crystal & space group & case & method & result \\
\hline
Sr3Si2As4 & C2/c & (001) surface & r²SCAN+rVV10 & IP 4.35 eV \\
W2In & P-3m1 & (01-11) slab & RPBE & N adsorption energy (RPBE) -0.85 eV \\